Calculated properties

compound; space group; case; functional; remark; isotropic ¹¹⁹Sn hyperfine coupling a [MHz]; axial ¹¹⁹Sn hyperfine coupling b (A∥ = a + 2b) [MHz]
rutile SnO2; P42/mnm; Cd on Sn's site, charge 0, spin 1, about D2h symmetry, nucleus: Sn with 6 O at 2.06 to 2.07 Å, 4.21 Å from the atom with the most spin, mean of 8 alike; PBEsol on HSE06 geometries; the isotropic part lacks core polarization; 9.41; -0.21